Calculated properties

Compound; Symmetry; Method; Remark; Energy of mixing from AsP3 and SbP3 in the R3m structure [meV/atom]
SbAsP6; Pm, monoclinic; BEEF-vdW; doubtful: it includes the strain energy of another functional's geometry; 1.883